compound & symmetry & theory & net moment [μB per atom] \\
\hline
TiNiF₆ & R-3 & r2SCAN+rVV10 & 0.00 \\
VBr₃ & P6₃/mcm & r2SCAN+U+rVV10 & 0.00 \\
IrMgSc₂ & Fm-3m & r2SCAN & 0.00 \\
PtNa₂Se₂ & Immm & r2SCAN+rVV10 & 0.00 \\
TiMgLa₂O₆ & I4/m & HSE06 & 0.00 \\
CsRb2GaO3 & C2/m & r2SCAN+rVV10 & 0.00 \\
CaIn2O4 & Fd-3m & r2SCAN+rVV10 & 0.00 \\
V₂O₃F₄ & P1 & r2SCAN+U & 0.00 \\
Mg₃Li₃As₂P & P3m1 & r2SCAN & 0.00 \\
Ti2O3 & C2/m & r2SCAN+U & 0.00 \\
Fe₄ScY & F-43m & r2SCAN & 1.19 \\
FeNiF₆ & P-1 & r2SCAN+U & 0.00 \\
TcIrFe₂O₈ & P2 & r2SCAN & 0.50 \\
TiZnLi₂O₄ & I-42m & HSE06 & 0.00 \\
CuFeMn₆Ge & Pmn2₁ & r2SCAN & 0.00 \\
(NO)(SO3Cl) & P21/c & r2SCAN+D4 & 0.00 \\